Simulation summary

cubic Zn4S3O [P-43m] / SevenNet-0 (machine-learned potential) / compression modulus: 70 GPa
cubic Na4Br3F [Pm-3m] / DFT (PBE) / compression modulus: 22 GPa
hexagonal Ti2NCl [P-6m2] / PET-OMAD-S (machine-learned potential) / compression modulus: 141 GPa
Li2AuAlAs2 [R3m] / MACE-MPA-0 (machine-learned potential) / compression modulus: 56 GPa
In3Al3SbP2As3 [P31m] / SevenNet-0 (machine-learned potential) / compression modulus: 58 GPa
trigonal AlIn2F9 [P-3m1] / DFT (PBEsol) / compression modulus: 103 GPa
bcc Ba / PET-OMAD-S (machine-learned potential) / compression modulus: 7 GPa; vs lab value: bulk modulus 9.6 GPa (bcc)
hexagonal Be5Hf [P6/mmm] / DFT (PBE) / compression modulus: 131 GPa
InGaAl2Sb4 [Cm] / PET-OMat-S (machine-learned potential) / compression modulus: 44 GPa
Cu3TaS2Te2 [Cmm2] / PET-OMat-S (machine-learned potential) / compression modulus: 34 GPa
orthorhombic TaNb3CN3 [Pmm2] / DFT (PBEsol) / compression modulus: 329 GPa
orthorhombic ZrWSi [Ima2] / MACE-MPA-0 (machine-learned potential) / compression modulus: 190 GPa
monoclinic CoAgCu [P21/m] / EAM (force field) / compression modulus: 133 GPa
TaCo2Al [P4/mmm] / DFT (PBEsol) / compression modulus: 217 GPa
BaSrTiSnO6 [F-43m] / MACE-MPA-0 (machine-learned potential) / compression modulus: 150 GPa
hexagonal TaVN2 [P-6] / PET-OMat-S (machine-learned potential) / compression modulus: 302 GPa